First-principles data

According to GGA-PBEsol, In4AlP3Sb2 in I-4m2, #119 has a calculated min. direct gap of 0.210 eV.
At the HSE06@PBE level, Al4CO4 in Cmc21 (+0.5% uniaxial strain along [001]) shows a calculated min. direct gap of 5.269 eV.